DFT results

According to r²SCAN+U, rhombohedral Bi₂CoAlO₆ (No. 146) has a Co quadrupolar coupling constant CQ (absolute value) of 2.35 MHz and a frequency of the uppermost Co NQR line of 0.503 MHz.